First-principles data

Within PBE, the (110) surface of B2 CoAl (space group Pm-3m) (10.1 Å film) is found to have a γ_surf of 2.15 J/m².